| crystal | symmetry | case | method | remark | result |
|---|---|---|---|---|---|
| Nb diffusion along the Σ7 (21-30)[0001] symmetric tilt grain boundary in hcp Ru | - | - | r²SCAN | this method missed its lab check; may depend on the cell's width | total activation energy for diffusion along [0001] 3.34 eV; activation energy in the easiest direction minus the bulk value -1.71 eV; activation energy of the triple product sδD_gb minus that of bulk diffusion (easiest direction) -2.86 eV |
| amorphous Si3N4 with 4.3 NH2 and 4.3 NH per nm² | - | etch step (*N)SiF3 + HF(g) + HF(g) → *NH + HF(g) + SiF4(g) (HF breaking the last Si-N back bond, with a second HF as the proton's relay; once the site has reacted with 2 HF), site with one Si atom initially bonded to three F (1.58, 1.58, 1.58 Å) and one N (1.67 Å), 1.16 nm² surface cell | r2SCAN+rVV10 | one patch of a glass that a learned potential made; one site of one small amorphous model; the surface is metastable, as it has a lower form | change in zero-point energy from the adsorbed state to the transition state -0.01 eV; zero-point correction to the apparent activation barrier, measured from the separated reactants 0.15 eV |
| zinc-blende GaAs | F-43m | interstitial W, charge +3, spin 3/2, about Td symmetry, nucleus: Ga with 4 As at 2.37 to 2.53 Å and 1 W at 2.69 Å, 2.69 Å from the atom with the most spin, mean of 4 alike | HSE | the isotropic part lacks core polarization | ⁶⁹Ga isotropic hyperfine coupling -44.9 MHz; axial hyperfine coupling constant b of ⁶⁹Ga (with A∥ = a + 2b) -0.26 MHz |
| the reaction Ni(cyclo[CCHCHCHCH])* → Ni* + cyclo[CCHCHCHCH]* on Ni/Si-terminated NiSi(010) (axes b < a < c) | - | - | harmonic transition-state theory on RPBE//rev-vdW-DF2 | the saddle has no imaginary mode on a rigid slab | log10 of the rate constant of the forward reaction in s⁻¹ at 200 °C 6.8; log10 of the rate constant of the forward reaction in s⁻¹ at 300 °C 7.9; log10 of the rate constant of the forward reaction in s⁻¹ at 400 °C 8.6; log10(k_rev/s⁻¹) at 300 °C, per site at unit coverages 7.7 |
| zincblende gallium antimonide | F4̄3m, No. 216 | titanium at the gallium position (Ti_Ga), total magnetic moment 1 μB for q = 0 and 2 μB for q = -1 | HSE | - | mass-weighted lattice relaxation ΔQ between the 0 and -1 charge states 1.50 amu^½ Å; largest shift in atomic position between the relaxed 0 and -1 charge states 0.04 Å |
| aqueous conversion of [TiCl2(OH)3(H2O)]²⁻ (octahedral, doublet) to [TiCl2(OH)3]²⁻ (trigonal bipyramidal, doublet) | - | stoichiometry completed with H₂O(l) | ωB97M-V/SMD//B3LYP-D4 with 12 explicit outer waters and a learned potential's vibrations | not checked against measurements; unsure by about 10 kJ/mol | ΔG° at 25 °C 15.0 kJ/mol |
| alpha-quartz germanium dioxide | P3₁21, No. 152 | defect pair of yttrium at the germanium position and aluminum at the germanium position (Y_Ge–Al_Ge), charge -1, spin 1/2, about C1 symmetry, nucleus: O with 1 Ge at 1.71 Å and 1 Al at 1.72 Å, 2.62 Å from the atom with the most spin | PBEsol on HSE06 geometries | - | ¹⁷O isotropic hyperfine coupling constant -5.92 MHz; ¹⁷O anisotropic hfi parameter (A∥ − a)/2 -20.6 MHz; ¹⁷O NQCC -4.80 MHz; atomic spin population (Voronoi partitioning) 0.130 electrons |
| Ir at the (530)[001] Σ17 symmetric tilt GB in bcc Mo | - | one impurity atom per 0.87 nm² | r²SCAN | not checked against measurements | E_seg^FS (substitutional site in bulk Mo → most stable site on either fracture surface, negative = bound) -1.12 eV |
| amorphous SiO2 on amorphous InGaZnO4 | - | O atom (bonded to 1 Si at 1.64 Å and 2 In at 2.13 to 2.34 Å; 2.8 Å from the defect's centre; 0.1 Å into the amorphous SiO2 from the interface) at an O vacancy with added NH (charge 0; 1.6 Å into the amorphous InGaZnO4 from the interface) in a stack | HSE | one small model of the interface | net charge on O from ground-state IAO population analysis -0.90 e |
| 4H-silicon carbide | - | defect pair of magnesium at the silicon position and magnesium at the silicon position (Mg_Si–Mg_Si), 4H polytype, charge +1, spin 5/2, on the hexagonal site of Si and the quasi-cubic site of Si, about Cs symmetry, nucleus: Si with 4 C at 1.84 to 1.88 Å, 3.89 Å from the atom with the most spin, mean of 2 alike | r2SCAN on HSE06 geometries | - | atomic spin population (Voronoi partitioning) 0.004 electrons |
| S-deficient monolayer MoS₂ lacking one in 16 of the top-layer S atoms | - | etch step PF3(g) → F (on 2 Mo) + PF2 (near the surface, with no covalent bond to it) (PF3 breaking its P-F bond), cell area 1.40 nm² | HSE06-D3(BJ)//r2SCAN+rVV10 | not checked against measurements | E_act (adsorbed reactants → TS) 1.68 eV; transition-state energy minus the sum of the isolated reactant energies 1.36 eV; Ea,rev 0.45 eV; overall forward barrier (maximum energy rise between any two states in reaction order) 1.68 eV |
| amorphous Ga2O3 | - | O atom (neighbours Ga at 1.78 Å (which has 4 O), Ga at 1.83 Å (5 O)), defect-free, quenched sample 7, 1 eV broadening, energy scale calibrated to ZnO's measured peak | r2SCAN with half a core hole | not checked against measurements; a learned potential made the glass | oxygen K-edge photoabsorption cross section at peak 1 of 3 1.14 Mb; σ_peak (O K-edge, 2nd of 3 peaks) 1.11 Mb; O K-edge XAS peak height (absolute cross section, 3rd of 3 peaks) 0.82 Mb |
| Cl-doped ZnSe (F-43m, 6.9×10²⁰ cm⁻³, 3.12% of Se sites substituted) | - | non-SOC calculation, ordered array of neutral impurities, host at its undoped r2SCAN lattice constants | TASK on r2SCAN geometries | the same calculation in HSE06 missed its lab check; the sampled k-points may miss some valleys | EF relative to the VB edge 3.776 eV; increase in the optical absorption threshold energy 1.085 eV; optical m* for n-type carriers 0.420 m_e; bare plasma energy 1.50 eV |
| monoclinic HfO2 | P21/c | interstitial Rh, in its lowest form at each charge | HSE | the supercell may bias an open shell's anisotropy; not checked against measurements | strain derivative of the defect formation energy, dE_f/dε, for biaxial tension in the (001) plane, q = +2, EF at the VBM -131 meV/%; slope of defect formation energy vs. tensile strain, uniaxial stress along [100], charge +2, Fermi level at the valence band edge -22 meV/% |
| gaseous SnCl4(NH3) | - | name: amminetetrachlorotin | G0W0@ωB97X-D3(BJ)//ωB97X-D3(BJ) | not checked against measurements | binding energy of occupied level 8, counted from the highest, with levels of like energy grouped 18.9 eV; binding energy of occupied level 9, counted from the highest, with levels of like energy grouped 24.3 eV; binding energy of occupied level 10, counted from the highest, with levels of like energy grouped 24.9 eV; binding energy of occupied level 11, counted from the highest, with levels of like energy grouped 25.6 eV; binding energy of occupied level 12, counted from the highest, with levels of like energy grouped 30.0 eV |
| clean (11̄02) face of Al₂O₃ in the alpha phase | - | C atom (bonded to H and 2 C; one of 3 alike) of intact adsorbed pyridine, adsorbed at a surface density of 0.82 × 10¹⁴ per cm² | PBEsol ΔSCF on r2SCAN+rVV10 geometries | - | C 1s binding energy (referenced to the vacuum level of the adsorbate-free surface, calibrated to one measured line) 291.18 eV |
| amorphous In-Zn oxide (In:Zn = 1:3) | - | Zn atom (bonded to 4 O; 2.50 Å from the defect) at an O vacancy (charge +2; the missing O was bonded to 1 In and 2 Zn; nearest metals Zn at 2.2 Å, In at 2.2 Å, Zn at 2.2 Å, Zn at 2.5 Å and Zn at 2.8 Å) | LAK on r2SCAN geometries | such values missed their lab check; a learned potential made the glass | ⁶⁷Zn quadrupolar coupling constant C_Q 17.5 MHz |
| In2O3 | Ia-3 | bixbyite-type structure, in shear on (011) along [1-11], other stresses relaxed | GGA-PBEsol | - | Cauchy shear stress τ under 1.4% shear deformation 0.84 GPa; Cauchy shear stress τ under 3.5% shear deformation 2.10 GPa; Cauchy shear stress τ under 7% shear deformation 4.18 GPa; Cauchy shear stress τ under 10.5% shear deformation 6.19 GPa; Cauchy shear stress τ under 14% shear deformation 8.11 GPa; Cauchy shear stress τ under 17.5% shear deformation 9.85 GPa |
| Si–Ge bond-breaking reaction of the SiGe model cluster Si(GeH₃)(OH)₂-GeH₃ with HF and HCl in water | - | associative reaction path, 1 M etchant as a preformed complex, 3 added explicit waters | ωB97M-V/C-PCM//B3LYP-D4 | this method missed its lab check; the change with temperature is unreliable; ωB97M-V's barriers for Ge and SiGe are far above those from measured etch rates | log10 of the pseudo-first-order Eyring rate constant per bond in s⁻¹ at 80 °C and 1 mol/L preassociated etchant -1.5 |
| cubic carbon | Fd3̄m, No. 227 | substitutional tungsten (W_C), total magnetic moment 0 μB for q = +2 and 1 μB for q = +1 | HISS | such values missed their lab check | vertical emission energy for radiative electron capture at charge state +2 4.49 eV; vertical valence-band-to-defect transition energy, initial charge +2 1.53 eV |
| nitridated SiO₂ on Si₀.₇₅Ge₀.₂₅(110) strained to Si | - | Si atom (bonded to 3 O at 1.60 to 1.61 Å and 1 N at 1.73 Å; bonded to the added O; 0.8 Å into the amorphous SiO2 from the interface) at an N dangling bond (backed by two Si) with O in place of the N (charge 0; 0.1 Å into the amorphous SiO2 from the interface) in a stack | PBEsol ΔSCF on HSE06 geometries | atoms' shifts narrowly missed their lab check; one small model of the interface; the frozen core made Si's shifts 12% too large in test molecules; includes this model's interface dipole | shift in the silicon 2p core-electron binding energy from its mean inside the pristine Si₀.₇₅Ge₀.₂₅ 2.57 eV; Si 2p ΔBE (initial-state part, ref. mean BE inside Si₀.₇₅Ge₀.₂₅ without the defect) 0.92 eV; total Si 2p BE shift minus its initial-state part (ref. mean line inside defect-free Si₀.₇₅Ge₀.₂₅) 1.65 eV |
| (101)-oriented alpha-cristobalite SiO₂ with 4.9 Q3 Si-OH surface sites per nm² | - | band of the rock of CH3 bonded to N (the 3rd highest in wavenumber of 3 such; 4 modes per cell) at the reacting site after the step O-SiMe3* + ZrCp(NMe2)3 → O-Zr(C5H5)(NMe2)2* + SiMe3(NMe2) (earlier: SiMe3(NMe2) binds at O-H and loses NMe2 as HNMe2), 1.6 nm² surface cell | r2SCAN+rVV10 | such values missed their lab check in r2SCAN+rVV10; the product may have lower forms | lower end of the band's harmonic frequency range 1071 cm^-1; harmonic wavenumber of the highest mode in the band 1102 cm^-1 |
| hexagonal gallium nitride | - | defect pair of scandium at the gallium position and iron at the gallium position (Sc_Ga–Fe_Ga), charge +1, spin 2, about C1 symmetry, nucleus: Ga with 4 N at 1.92 to 1.98 Å, 3.23 Å from the atom with the most spin | r2SCAN on HSE06 geometries | the isotropic part lacks core polarization; in a test radical the isotropic part was over 25% off the all-electron value | ⁶⁹Ga isotropic hyperfine coupling 16.2 MHz; axial hyperfine coupling constant b of ⁶⁹Ga (with A∥ = a + 2b) 2.01 MHz |
| a (001) superlattice of perovskite BaTiO3 and CaTiO3 | - | 1 and 1 cation planes in turn, stress-free, space group Pmm2, pseudocubic axes a ≤ b | r2SCAN+rVV10 | this method missed its lab check; the cell is polar, so this may be a frozen ferroelectric's response | ω_soft (E ∥ a) 121 cm^-1; frequency of the soft mode polarized along b 170 cm^-1; frequency of the soft mode polarized along c 128 cm^-1; soft-mode dielectric strength normalised to the sum over all polar phonons (E ∥ a) 0.27; soft-mode share of the b-axis lattice permittivity 0.52; fraction of the c-axis ionic permittivity due to the soft mode 0.79 |